{"formula": "H2S on GaAs(110) with full OH coverage of the top Ga atoms and full H coverage of the top As atoms (one per atom)", "case": "molecular adsorption, coverage 0.74 nm⁻²", "xc": "rev-vdW-DF2//r2SCAN+rVV10", "remark": "not checked against measurements; the surface is metastable, as it has a lower form; at best metastable, as a reacted form is lower in r2SCAN+rVV10", "adsorption energy, negative when adsorption is favourable [eV]": -0.42}
{"formula": "SiMe(NMe2)3 adsorbed on hydroxylated α-Al2O3(0001), with 15.3 bridging OH per nm²", "case": "molecular adsorption, coverage 0.73 nm⁻²", "xc": "rev-vdW-DF2//r2SCAN+rVV10", "remark": "not checked against measurements", "adsorption energy, negative when adsorption is favourable [eV]": -0.70}
{"formula": "reaction SF4Br(g) + e⁻ → SF3Br⁺(g) + F(g) + 2e⁻", "xc": "B2GP-PLYP-D3(BJ)//ωB97X-D3(BJ)", "remark": "not checked against measurements; a species has a lower, rearranged form; the neutral has a lower form", "Eth (thermochemical, 0 K) [eV]": 11.09}
{"formula": "an O vacancy near the interface of monoclinic HfO2(001) on amorphous SiO2", "case": "5.9 Å into the monoclinic HfO2 from interface 1, total charge +1, reaction: H in the O vacancy → the vacancy + H on a nearby anion", "xc": "r2SCAN + harmonic transition-state theory", "remark": "one path at one site in one model; a doubtful saddle; no saddle lies above both ends; only H's modes are counted; no tunnelling; not checked against measurements", "ratio of forward rate constants for H and D, kf(H)/kf(D), at 125 °C": 0.7, "ratio of forward rate constants for H and D, kf(H)/kf(D), at 400 °C": 0.8}